Relaxed structures from a DFT study of Sn on C's site at the 90° Shockley partial in C (Fd-3m)

They can include metastable forms and reference structures, such as a clean host or a free molecule. Learned potentials proposed many of the starting structures, and made any amorphous part.

The defect in the dipole's cell (C575Sn, charge -2), relaxed in r2SCAN:
576
Lattice="12.3639 -12.4029 0.0097 13.8274 12.4029 -0.0127 0 0 10.0687" pbc="T T T"
C 12.929 -10.568 0.019
C 14.338 -10.039 0.019
C 9.921 -8.508 0.009
C 14.277 -8.498 0.013
C 11.367 -7.987 0.01
C 15.697 -7.97 0.009
C 15.679 -6.451 0.007
C 11.342 -6.436 0.009
C 12.795 -5.928 0.01
C 12.812 -4.384 0.01
C 17.119 -4.448 0.004
C 18.557 -3.981 0.009
C 14.27 -3.886 0.01
C 9.897 -3.837 0.006
C 18.552 -2.505 0.001
C 22.804 -2.397 -0.001
C 9.958 -2.285 0.01
C 14.334 -2.343 0.012
C 15.788 -1.859 0.011
C 2.359 -1.814 0.017
C 11.473 -1.79 0.01
C 15.91 -0.299 0.007
C 2.2 -0.247 0.036
C 11.625 -0.245 0.021
C 17.372 0.13 0.04
C 22.597 0.215 0.002
C 0.716 0.265 0.022
C 4.982 0.316 0.047
C 13.108 0.256 0.011
C 17.679 1.713 0.013
C 13.255 1.803 0.01
C 22.373 1.795 0.001
C 4.835 1.89 0.007
C 8.999 1.929 0.018
C 14.748 2.307 0.009
C 23.815 2.341 -0.001
C 10.432 2.377 0.007
C 10.487 3.902 0.002
C 14.821 3.855 0.005
C 11.935 4.396 0.002
C 16.308 4.36 0.005
C 11.954 5.929 0
C 16.321 5.92 0.001
C 9.074 6.444 0
C 13.4 6.441 -0.001
C 17.79 6.447 -0.002
C 9.061 7.961 -0.002
C 13.379 7.985 -0.003
C 17.767 8.012 -0.004
C 10.488 8.479 -0.007
C 14.819 8.506 -0.002
C 14.754 10.054 -0.001
C 11.841 10.556 -0.008
C 8.775 0.447 0.175
C 7.274 0.458 0.843
C 6.948 1.943 1.139
C 7.662 -3.808 1.233
C 7.673 -2.23 1.204
C 8.329 2.475 1.247
C 5.481 4.453 1.23
C 10.757 -10.578 1.271
C 12.18 -10.049 1.274
C 12.111 -8.503 1.271
C 16.425 -8.476 1.262
C 9.174 -7.981 1.268
C 13.543 -7.986 1.271
C 9.146 -6.425 1.264
C 13.52 -6.448 1.269
C 17.836 -6.448 1.253
C 19.281 -5.961 1.26
C 6.183 -5.93 1.266
C 10.609 -5.912 1.269
C 14.958 -5.941 1.267
C 19.273 -4.463 1.266
C 10.62 -4.359 1.269
C 14.971 -4.415 1.269
C 6.17 -4.343 1.257
C 12.098 -3.86 1.271
C 16.41 -3.932 1.267
C 20.689 -3.924 1.268
C 16.455 -2.416 1.271
C 20.662 -2.383 1.268
C 3.128 -2.321 1.275
C 12.163 -2.315 1.274
C 17.879 -1.947 1.276
C 22.086 -1.895 1.259
C 4.589 -1.761 1.283
C 13.645 -1.815 1.274
C 9.262 -1.738 1.251
C 17.88 -0.459 1.284
C 22.005 -0.383 1.251
C 13.773 -0.267 1.277
C 4.438 -0.2 1.345
C 9.515 -0.189 1.314
Sn 19.934 0.081 1.305
C 15.247 0.229 1.274
C 2.896 0.291 1.306
C 10.971 0.282 1.287
C 24.752 0.253 1.258
C 11.102 1.831 1.27
C 15.438 1.775 1.269
C 2.716 1.853 1.271
C 20.075 2.02 1.266
C 12.567 2.328 1.269
C 16.983 2.266 1.268
C 21.591 2.349 1.258
C 4.102 2.4 1.26
C 17.037 3.832 1.264
C 12.639 3.871 1.263
C 21.55 3.892 1.256
C 8.348 3.959 1.254
C 18.534 4.348 1.262
C 9.785 4.428 1.257
C 14.106 4.377 1.262
C 9.796 5.941 1.256
C 14.126 5.924 1.259
C 18.535 5.929 1.257
C 11.234 6.445 1.255
C 15.587 6.44 1.258
C 11.216 7.973 1.253
C 15.564 7.995 1.257
C 12.643 8.498 1.254
C 17.019 8.529 1.257
C 12.583 10.041 1.251
C 13.999 10.57 1.255
C 13.861 12.142 1.257
C 7.371 -0.158 2.318
C 6.207 2.467 2.435
C 12.931 -10.567 2.534
C 14.34 -10.037 2.536
C 9.923 -8.508 2.528
C 14.278 -8.498 2.53
C 11.369 -7.987 2.53
C 15.699 -7.975 2.526
C 15.681 -6.453 2.525
C 6.926 -6.447 2.528
C 11.342 -6.436 2.528
C 17.116 -5.952 2.519
C 8.399 -5.909 2.521
C 12.796 -5.928 2.529
C 12.812 -4.385 2.53
C 17.12 -4.447 2.525
C 8.398 -4.332 2.513
C 18.56 -3.979 2.527
C 14.271 -3.885 2.529
C 5.432 -3.815 2.522
C 9.891 -3.831 2.528
C 18.555 -2.501 2.548
C 22.812 -2.402 2.516
C 9.941 -2.275 2.534
C 14.335 -2.343 2.532
C 5.389 -2.219 2.515
C 15.789 -1.859 2.533
C 2.351 -1.816 2.529
C 11.464 -1.786 2.538
C 7.02 -1.696 2.451
C 15.909 -0.299 2.542
C 24.087 -0.274 2.519
C 2.193 -0.246 2.54
C 17.369 0.134 2.516
C 22.605 0.213 2.489
C 0.719 0.265 2.527
C 13.103 0.258 2.545
C 17.676 1.714 2.527
C 13.254 1.804 2.531
C 22.377 1.796 2.51
C 4.811 1.939 2.526
C 8.968 1.878 2.517
C 14.747 2.308 2.527
C 23.818 2.341 2.516
C 10.418 2.353 2.524
C 10.479 3.891 2.517
C 14.821 3.856 2.522
C 6.203 3.962 2.471
C 11.932 4.389 2.519
C 16.31 4.362 2.52
C 20.776 4.381 2.524
C 7.633 4.452 2.505
C 11.952 5.924 2.515
C 16.323 5.924 2.517
C 7.636 5.95 2.512
C 9.075 6.446 2.509
C 13.399 6.439 2.516
C 17.797 6.454 2.516
C 9.065 7.961 2.512
C 13.379 7.982 2.513
C 17.777 8.029 2.513
C 10.492 8.476 2.511
C 14.817 8.504 2.514
C 14.751 10.052 2.513
C 11.847 10.554 2.509
C 11.614 -0.243 2.555
C 8.823 0.318 2.555
C 19.312 2.287 2.551
C 19.269 3.847 2.554
C 19.927 -1.955 2.677
C 5.032 0.444 2.699
C 19.563 -0.534 3.175
C 6.522 0.453 3.377
C 18.113 -0.481 3.68
C 21.98 -0.319 3.739
C 6.851 1.931 3.671
C 10.759 -10.582 3.79
C 12.181 -10.05 3.792
C 12.112 -8.504 3.79
C 16.424 -8.47 3.789
C 9.168 -7.999 3.788
C 13.545 -7.985 3.789
C 9.141 -6.435 3.782
C 13.522 -6.446 3.788
C 17.841 -6.448 3.773
C 19.283 -5.958 3.781
C 6.181 -5.929 3.784
C 10.607 -5.918 3.786
C 14.963 -5.937 3.786
C 19.286 -4.46 3.788
C 10.62 -4.362 3.786
C 14.978 -4.409 3.788
C 6.169 -4.345 3.779
C 20.727 -3.975 3.796
C 12.1 -3.861 3.788
C 16.42 -3.921 3.786
C 7.657 -3.809 3.77
C 20.718 -2.483 3.824
C 16.463 -2.402 3.794
C 3.118 -2.329 3.781
C 12.168 -2.316 3.792
C 7.665 -2.227 3.753
C 17.886 -1.964 3.788
C 22.093 -1.898 3.768
C 4.557 -1.762 3.779
C 13.652 -1.814 3.792
C 9.222 -1.739 3.812
C 13.788 -0.266 3.801
C 4.289 -0.193 3.842
C 15.266 0.232 3.795
C 24.77 0.249 3.774
C 2.845 0.285 3.809
C 10.922 0.288 3.825
C 20.158 1.736 3.834
C 11.094 1.831 3.791
C 15.444 1.779 3.785
C 2.711 1.857 3.788
C 12.567 2.326 3.787
C 16.979 2.274 3.775
C 21.608 2.302 3.79
C 4.102 2.416 3.787
C 8.293 2.393 3.758
C 17.034 3.838 3.778
C 8.33 3.921 3.763
C 12.638 3.87 3.78
C 21.538 3.862 3.779
C 5.484 4.449 3.751
C 9.777 4.407 3.77
C 14.107 4.376 3.78
C 18.528 4.368 3.787
C 9.793 5.926 3.768
C 14.126 5.923 3.776
C 18.531 5.938 3.78
C 11.234 6.434 3.77
C 15.586 6.438 3.775
C 11.22 7.961 3.768
C 15.563 7.991 3.773
C 12.646 8.492 3.769
C 17.014 8.525 3.772
C 12.59 10.036 3.768
C 14.006 10.568 3.772
C 13.876 12.141 3.773
C 9.368 -0.194 3.861
C 20.521 0.158 3.978
C 6.429 -0.178 4.832
C 9.918 -8.52 5.047
C 14.28 -8.495 5.048
C 11.366 -7.99 5.048
C 15.701 -7.965 5.044
C 6.923 -6.457 5.043
C 11.341 -6.438 5.046
C 15.686 -6.441 5.043
C 8.396 -5.921 5.037
C 12.797 -5.926 5.046
C 17.126 -5.937 5.036
C 12.815 -4.382 5.047
C 17.141 -4.421 5.041
C 8.4 -4.345 5.028
C 14.278 -3.878 5.047
C 18.588 -3.939 5.048
C 5.4 -3.844 5.037
C 9.895 -3.84 5.042
C 22.825 -2.418 5.028
C 5.341 -2.29 5.028
C 9.957 -2.286 5.046
C 11.473 -1.79 5.048
C 15.813 -1.844 5.047
C 6.795 -1.722 4.963
C 15.985 -0.296 5.028
C 24.094 -0.283 5.025
C 17.519 0.174 5.001
C 22.651 0.19 4.993
C 17.701 1.727 5.012
C 13.259 1.803 5.048
C 22.387 1.758 5.039
C 4.835 1.889 5.042
C 19.274 2.238 5.036
C 14.755 2.306 5.045
C 23.819 2.33 5.041
C 6.209 2.447 4.967
C 10.432 2.376 5.041
C 19.272 3.823 5.034
C 10.488 3.901 5.035
C 14.823 3.854 5.041
C 6.199 3.95 4.999
C 7.632 4.439 5.019
C 11.935 4.395 5.036
C 16.309 4.357 5.039
C 20.764 4.357 5.034
C 7.638 5.939 5.025
C 11.955 5.927 5.033
C 16.321 5.919 5.036
C 9.084 6.423 5.029
C 13.401 6.44 5.033
C 17.789 6.45 5.035
C 9.08 7.921 5.032
C 13.381 7.982 5.031
C 17.765 8.013 5.032
C 10.501 8.46 5.022
C 14.82 8.505 5.032
C 14.755 10.052 5.034
C 11.855 10.545 5.024
C 12.932 -10.568 5.054
C 14.34 -10.038 5.054
C 18.625 -2.416 5.056
C 14.346 -2.334 5.05
C 20.08 -1.957 5.097
C 2.359 -1.814 5.051
C 2.201 -0.247 5.072
C 11.627 -0.245 5.061
C 0.72 0.264 5.058
C 4.982 0.316 5.082
C 13.116 0.257 5.054
C 8.999 1.928 5.052
C 8.775 0.447 5.21
C 20.422 -0.458 5.307
C 7.274 0.457 5.878
C 7.673 -2.231 6.239
C 21.873 -0.452 6.172
C 6.948 1.942 6.173
C 10.76 -10.584 6.306
C 12.182 -10.051 6.309
C 12.112 -8.504 6.306
C 16.426 -8.475 6.296
C 9.153 -8.023 6.302
C 13.546 -7.983 6.305
C 9.131 -6.446 6.298
C 13.525 -6.442 6.303
C 17.84 -6.447 6.286
C 19.281 -5.964 6.294
C 6.181 -5.932 6.3
C 10.603 -5.924 6.303
C 14.969 -5.929 6.301
C 19.287 -4.467 6.299
C 10.616 -4.364 6.303
C 14.989 -4.395 6.302
C 6.169 -4.343 6.292
C 20.726 -4.001 6.302
C 12.099 -3.861 6.305
C 16.441 -3.898 6.3
C 7.661 -3.81 6.268
C 20.726 -2.53 6.313
C 16.503 -2.359 6.302
C 3.127 -2.32 6.31
C 12.167 -2.314 6.308
C 17.961 -1.881 6.305
C 22.109 -1.946 6.285
C 4.588 -1.76 6.318
C 13.657 -1.812 6.308
C 9.261 -1.739 6.286
C 13.806 -0.268 6.311
C 18.136 -0.325 6.292
C 9.514 -0.189 6.348
C 15.323 0.233 6.307
C 19.605 0.151 6.324
C 24.749 0.247 6.293
C 2.895 0.291 6.342
C 10.97 0.282 6.322
C 19.926 1.696 6.309
C 11.103 1.831 6.305
C 15.465 1.775 6.303
C 2.716 1.853 6.305
C 21.549 2.211 6.293
C 12.57 2.328 6.304
C 16.997 2.26 6.302
C 4.103 2.4 6.295
C 8.328 2.473 6.282
C 17.041 3.827 6.297
C 21.503 3.818 6.289
C 12.64 3.871 6.298
C 8.348 3.956 6.289
C 18.535 4.345 6.296
C 9.788 4.421 6.292
C 14.107 4.377 6.297
C 5.481 4.453 6.264
C 9.802 5.927 6.291
C 14.126 5.923 6.294
C 18.534 5.929 6.291
C 11.237 6.439 6.291
C 15.587 6.439 6.293
C 11.222 7.966 6.289
C 15.564 7.994 6.292
C 12.647 8.494 6.29
C 17.018 8.531 6.291
C 12.588 10.036 6.287
C 14.001 10.568 6.291
C 13.859 12.139 6.294
C 4.438 -0.2 6.38
C 20.169 -0.501 7.446
C 7.37 -0.158 7.352
C 17.121 -5.944 7.549
C 8.395 -4.335 7.545
C 5.389 -2.218 7.549
C 20.032 -1.958 7.535
C 7.019 -1.696 7.486
C 24.056 -0.281 7.54
C 22.572 0.202 7.528
C 22.37 1.76 7.537
C 23.811 2.327 7.543
C 6.207 2.466 7.469
C 6.203 3.96 7.504
C 7.633 4.449 7.538
C 20.763 4.356 7.547
C 7.638 5.945 7.545
C 9.084 6.427 7.55
C 17.796 6.457 7.547
C 9.078 7.924 7.55
C 13.378 7.982 7.55
C 17.776 8.03 7.546
C 10.496 8.469 7.55
C 14.816 8.504 7.55
C 14.75 10.051 7.55
C 11.846 10.551 7.545
C 12.93 -10.568 7.569
C 14.34 -10.037 7.57
C 9.915 -8.522 7.559
C 14.279 -8.497 7.563
C 11.365 -7.992 7.561
C 15.701 -7.972 7.559
C 6.922 -6.458 7.555
C 11.34 -6.44 7.56
C 15.685 -6.447 7.557
C 8.394 -5.918 7.552
C 12.797 -5.927 7.561
C 12.816 -4.382 7.561
C 17.134 -4.432 7.554
C 18.572 -3.953 7.553
C 14.279 -3.878 7.56
C 5.432 -3.814 7.555
C 9.889 -3.834 7.561
C 18.6 -2.447 7.558
C 22.816 -2.4 7.555
C 9.941 -2.276 7.567
C 14.348 -2.334 7.561
C 2.35 -1.816 7.565
C 11.466 -1.787 7.57
C 15.818 -1.843 7.562
C 15.994 -0.297 7.582
C 2.191 -0.246 7.576
C 11.619 -0.243 7.584
C 17.536 0.174 7.608
C 0.714 0.264 7.563
C 8.822 0.318 7.589
C 13.114 0.258 7.572
C 17.704 1.727 7.593
C 13.26 1.803 7.562
C 4.81 1.939 7.561
C 8.967 1.877 7.551
C 19.271 2.242 7.572
C 14.757 2.306 7.56
C 10.418 2.353 7.56
C 19.271 3.823 7.559
C 10.48 3.89 7.554
C 14.824 3.855 7.555
C 11.932 4.389 7.555
C 16.311 4.358 7.555
C 11.952 5.924 7.552
C 16.324 5.923 7.551
C 13.399 6.439 7.552
C 5.031 0.443 7.733
C 6.521 0.452 8.412
C 20.462 0.154 8.665
C 6.851 1.931 8.705
C 10.751 -10.583 8.821
C 12.177 -10.052 8.825
C 12.11 -8.505 8.821
C 16.423 -8.471 8.822
C 9.166 -8.001 8.815
C 13.543 -7.986 8.821
C 9.14 -6.436 8.812
C 13.521 -6.447 8.819
C 17.839 -6.45 8.804
C 19.281 -5.959 8.809
C 6.181 -5.93 8.812
C 10.607 -5.918 8.817
C 14.961 -5.938 8.817
C 19.28 -4.462 8.812
C 10.619 -4.363 8.817
C 14.977 -4.41 8.818
C 6.169 -4.345 8.81
C 20.72 -3.973 8.806
C 12.1 -3.861 8.819
C 16.418 -3.923 8.815
C 7.657 -3.809 8.802
C 20.701 -2.48 8.785
C 16.461 -2.403 8.818
C 3.118 -2.33 8.816
C 12.169 -2.316 8.821
C 7.665 -2.227 8.786
C 17.884 -1.97 8.829
C 22.074 -1.885 8.81
C 4.556 -1.762 8.814
C 13.654 -1.814 8.819
C 9.223 -1.739 8.845
C 13.791 -0.266 8.819
C 21.943 -0.31 8.812
C 15.273 0.231 8.818
C 2.844 0.285 8.843
C 24.747 0.251 8.808
C 20.14 1.731 8.779
C 11.094 1.831 8.824
C 15.447 1.778 8.822
C 2.71 1.856 8.822
C 12.567 2.326 8.819
C 16.981 2.272 8.829
C 21.597 2.298 8.797
C 4.102 2.415 8.821
C 8.293 2.393 8.792
C 17.035 3.837 8.817
C 8.33 3.921 8.799
C 12.639 3.87 8.814
C 21.534 3.859 8.802
C 5.483 4.448 8.783
C 9.777 4.408 8.81
C 14.107 4.375 8.814
C 18.528 4.368 8.804
C 9.792 5.928 8.81
C 14.126 5.923 8.811
C 18.531 5.938 8.803
C 11.233 6.437 8.81
C 15.586 6.438 8.81
C 11.216 7.967 8.807
C 15.562 7.992 8.807
C 12.643 8.496 8.808
C 17.014 8.525 8.806
C 12.584 10.041 8.806
C 14.001 10.57 8.809
C 13.865 12.141 8.808
C 4.288 -0.193 8.876
C 9.369 -0.194 8.893
C 10.922 0.288 8.855
C 18.117 -0.489 8.954
C 19.558 -0.535 9.525
C 6.429 -0.178 9.866
C 19.925 -1.956 9.952
C 6.796 -1.723 9.997
C 6.209 2.448 10.001
C 19.268 3.847 10.04
C 6.198 3.952 10.033
C 6.926 -6.448 10.071
C 17.115 -5.951 10.067
C 8.4 -5.913 10.068
C 8.402 -4.341 10.06
C 5.401 -3.845 10.07
C 5.341 -2.291 10.062
C 24.077 -0.272 10.064
C 19.306 2.284 10.054
C 7.631 4.443 10.054
C 20.774 4.38 10.058
C 7.635 5.946 10.059
